Calculated properties

| crystal | space group | theory | result |
|---|---|---|---|
| MgHf4InN2 | P-6m2 | DFT-r2SCAN | number of electrons in occupied 5d states per Hf atom 2.8; hafnium 5d band centre (filled states only, Fermi level at zero) -2.73 eV; number of electrons in occupied 5s states per In atom 1.1; indium 5s band centre (filled states only, Fermi level at zero) -5.96 eV; number of electrons in occupied 5p states per In atom 2.2; indium 5p band centre (filled states only, Fermi level at zero) -3.17 eV |
| chalcopyrite CuGaTe<sub>2</sub> | I-42d | r2SCAN+rVV10 | number of electrons in occupied 3d states per Cu atom 9.8; centre of gravity of the occupied Cu 3d states with respect to the top of the valence band -2.44 eV; number of electrons in occupied 4s states per Ga atom 1.2; centre of gravity of the occupied Ga 4s states with respect to the top of the valence band -7.54 eV; number of electrons in occupied 4p states per Ga atom 1.9; number of electrons in occupied 5s states per Te atom 1.7 |
| Sc<sub>3</sub>RhPt<sub>2</sub> | Cmmm | DFT-r2SCAN | number of electrons in occupied 3d states per Sc atom 1.8; scandium 3d band centre (filled states only, Fermi level at zero) -3.01 eV; number of electrons in occupied 4d states per Rh atom 8.5; rhodium 4d band centre (filled states only, Fermi level at zero) -2.79 eV; number of electrons in occupied 5d states per Pt atom 9.0; platinum 5d band centre (filled states only, Fermi level at zero) -3.95 eV |
| Ti<sub>3</sub>Rh<sub>3</sub>Ge<sub>2</sub>Si | P-62m | DFT-r2SCAN | number of electrons in occupied 3d states per Ti atom 2.8; titanium 3d band centre (filled states only, Fermi level at zero) -2.13 eV; number of electrons in occupied 4d states per Rh atom 8.3; rhodium 4d band centre (filled states only, Fermi level at zero) -3.36 eV; number of electrons in occupied 4s states per Ge atom 1.4; germanium 4s band centre (filled states only, Fermi level at zero) -9.74 eV |